1. La2Ag2O2TeSe in P4mm, at 300 K: r2SCAN median vg of heat-carrying phonons along the direction of lowest κ 2.0 km s⁻¹, median relaxation time of heat-carrying phonons along the lowest-κ direction 13 ps